With DFT-HSE06, we obtain for V6Pd2CuAu (Amm2) an electronic density of states near the Fermi level (within about 0.2 eV) of 0.547 states/eV per atom.